Formula, Space group, Case, Method, Result
Mo₂Ti₂C₃N, R3̄m, -, DFT-r2SCAN, density of states N(E) averaged over approximately EF ± 0.2 eV 0.309 states/eV per atom
PtCoCaSi₂, I4̄m2, -, SevenNet-0 (machine-learned potential), bulk modulus K 120 GPa
GaTi₂C, R3m, "uniaxial [11̄00] strain of +2%, laterally clamped", DFT-r2SCAN, computed bandgap energy 0.00 eV
CaKPO₄, P2₁/c, -, BLYP, mean atomic volume 17.8 Å³ per atom
Zn₂Mg₃S₂Te₃, Imm2, -, DFT-PBEsol, ΔEf -0.80 eV per atom
Sn₂InCuO₆, R3, -, DFT (LDA), density of states N(E) averaged over approximately EF ± 0.2 eV 0.726 states/eV per atom
Ga₄Rh₂Sc, R3̄m, -, MACE-MPA-0 (machine-learned potential), ΔEf -0.68 eV per atom
Ga₂Au₂Sr, P4/nmm, under 4 GPa pressure, DFT-HSE06, computed bandgap energy 0.00 eV